First-principles data

At the r2SCAN level, the 193Ir Mössbauer spectrum of intermetallic SrNiIrSn₂ (I4̄m2) shows a Mössbauer quadrupole splitting of iridium of -1.35 mm/s, a V_zz at the Ir nucleus of -8.76 ×10²¹ V/m² and an EFG asymmetry (Ir) of 0.00.

At the r2SCAN level, the 197Au Mössbauer spectrum of Sc3Pt2Au3 (P-62m) shows a Mössbauer quadrupole splitting of gold of 3.23 mm/s, a V_zz at the Au nucleus of 30.4 ×10²¹ V/m² and an EFG asymmetry (Au) of 0.06.